Computed values

- InTlSe₂O₆F₂ [Pm, #6]: DFT-r2SCAN mean In–neighbor distance (7 nearest neighbors) 2.219 angstrom, mean Tl–neighbor distance (7 nearest neighbors) 2.261 angstrom
- InScO₃ [Pmn2₁, #31]: DFT-r2SCAN mean In–neighbor distance (7 nearest neighbors) 2.266 angstrom
- InLuO₂F₂ [Pc, #7]: DFT-r2SCAN mean In–neighbor distance (7 nearest neighbors) 2.227 angstrom, mean Lu–neighbor distance (7 nearest neighbors) 2.246 angstrom